Calculated properties

amorphous In-Ga oxide (In:Ga = 1:5), 60 Ga atoms, defect-free, quenched sample 5 / r2SCAN meta-GGA (remark: not checked against measurements; a learned potential made the glass) / standard deviation over atoms of the initial-state Ga 1s shift: 0.22 eV / lowest initial-state Ga 1s binding-energy shift (relative to their mean): -0.42 eV / highest initial-state Ga 1s binding-energy shift (relative to their mean): 0.71 eV
amorphous multicomponent oxide with In, Ga and Zn cations in a mole ratio of 1:2:1, 36 Ga atoms, undefected host, quenched structure no. 8 / r2SCAN meta-GGA (remark: not checked against measurements; a learned potential made the glass) / standard deviation over atoms of the initial-state Ga 1s shift: 0.26 eV / lowest initial-state Ga 1s binding-energy shift (relative to their mean): -0.48 eV / highest initial-state Ga 1s binding-energy shift (relative to their mean): 0.49 eV